First-principles data

When a (001)-oriented surface of triclinic lead platinum oxide (PbPt$_{2}$O$_{4}$) (P$\bar{1}$, no. 2) (terminated by half a layer of Pt over Pb) is calculated with r2SCAN, the surface formation energy is 1.3 J/m^2.
When a (001)-oriented surface of α-cristobalite SiO$_{2}$ (terminated by O over Si) is calculated with r2SCAN, the surface formation energy is 2.2 J/m^2. As measured, SiO2 (phase not stated) has a mean surface energy of 0.2577 J/m² (powder, filler surface in air, sum of dispersion and polar components, gravimetric wetting measurement).
We ran r2SCAN on a (100)-oriented surface of orthorhombic scandium rhodium silicide (ScRhSi$_{2}$) (Pnma, no. 62) (terminated by Si (out of ScSi) over Sc (out of ScSi), Rh, Si, Si, Rh and ScSi) and found that its surface formation energy is 2.0 J/m^2.
When a (11$\bar{1}$)-oriented surface of monoclinic BaSb$_{2}$F$_{8}$ (C2/m, no. 12) (terminated by F over 2 F) is calculated with r²SCAN+rVV10, the surface formation energy is 0.2 J/m^2.
When a (011)-oriented surface of orthorhombic SrGeOSe$_{2}$ (P2$_{1}$2$_{1}$2$_{1}$, no. 19) (terminated by Sr over Se) is calculated with r2SCAN, the surface formation energy is 0.6 J/m^2.
When the (103) surface of Mn2CoAl3 (P4/mmm) (ending in MnAl over CoAl) is calculated with r2SCAN, the surface formation energy is 1.8 J/m^2.
We ran r2SCAN on a (001)-oriented surface of monoclinic silver nickel oxide (Ag$_{2}$NiO$_{2}$) (C2/m, no. 12) (terminated by Ag over O) and found that its surface formation energy is 1.3 J/m^2.
We ran r²SCAN+rVV10 on a (0001)-oriented surface of rhombohedral platinum selenide (PtSe$_{2}$) (R$\bar{3}$m, no. 166) (terminated by Se over Pt, Se and Se) and found that its surface formation energy is 0.2 J/m^2.
We ran r2SCAN on a ($\bar{1}$11)-oriented surface of triclinic nickel platinum silicide (Ni$_{7}$PtSi$_{8}$) (P$\bar{1}$, no. 2) (terminated by 2 Si over NiPt) and found that its surface formation energy is 1.7 J/m^2.
We ran r2SCAN on a (111)-oriented surface of CaF2-type PtGa$_{2}$ (terminated by Ga over Pt) and found that its surface formation energy is 1.0 J/m^2.
When a (111)-oriented surface of double perovskite La$_{2}$MgPtO$_{6}$ (terminated by O over 3 O) is calculated with r2SCAN, the surface formation energy is 1.5 J/m^2.
When a (111)-oriented surface of monoclinic yttrium scandium chromium sulfide (Y$_{2}$ScCrS$_{6}$) (P2$_{1}$/c, no. 14) (terminated by S over 3 S) is calculated with r2SCAN, the surface formation energy is 0.8 J/m^2.
We ran r2SCAN on a (100)-oriented surface of monoclinic lanthanum aluminum chromium sulfide (La$_{3}$AlCrS$_{7}$) (P2$_{1}$, no. 4) (terminated by La over LaS$_{2}$) and found that its surface formation energy is 0.7 J/m^2.
We ran r2SCAN on the (20-1) surface of Sr4Ti5Si4O22 (C2/m) (ending in half a plane of Ti over 2 O) and found that its surface formation energy is 1.4 J/m^2.
When a (0001)-oriented surface of rhombohedral intermetallic Ba$_{3}$Au$_{2}$ (R$\bar{3}$, no. 148) (terminated by half a layer of Ba over 3 Ba) is calculated with r2SCAN, the surface formation energy is 0.4 J/m^2.
When a (101)-oriented surface of orthorhombic chromium oxide (CrO$_{2}$) (Pnma, no. 62) (terminated by O over O and CrO) is calculated with r2SCAN, the surface formation energy is 0.8 J/m^2.
We ran r²SCAN+U on the (112) surface of MnVO4 (Imma) (ending in half a plane of O over half a plane of Mn, half a plane of O and O) and found that its surface formation energy is 1.0 J/m^2.
We ran r2SCAN on the (001) surface of monoclinic NiP2 (C2/c) (ending in P over Ni) and found that its surface formation energy is 1.9 J/m^2.
We ran r2SCAN on a (110)-oriented surface of Heusler Cu$_{2}$HfAl (terminated by Cu$_{2}$HfAl over Cu$_{2}$HfAl) and found that its surface formation energy is 1.9 J/m^2.
We ran r²SCAN+U on the (111) surface of FePO4 (Cmcm) (ending in half a plane of Fe over O) and found that its surface formation energy is 0.9 J/m^2.
When a (010)-oriented surface of monoclinic indium selenide (In$_{2}$Se$_{3}$) (Cc, no. 9) (terminated by In over Se) is calculated with r²SCAN+rVV10, the surface formation energy is 0.5 J/m^2.
When a (103)-oriented surface of orthorhombic yttrium iridium germanide (YIrGe$_{2}$) (Immm, no. 71) (terminated by YGe$_{2}$ over 2 Ge) is calculated with r2SCAN, the surface formation energy is 1.2 J/m^2.
When a (110)-oriented surface of orthorhombic Ag$_{2}$AsOF$_{5}$ (Imm2, no. 44) (terminated by F over Ag) is calculated with r2SCAN, the surface formation energy is 0.1 J/m^2.
When a (001)-oriented surface of tetragonal rubidium tin bromide (RbSn$_{2}$Br$_{5}$) (I4/mcm, no. 140) (terminated by half a layer of Sn$_{2}$Br over 2 Br) is calculated with r²SCAN+rVV10, the surface formation energy is 0.3 J/m^2.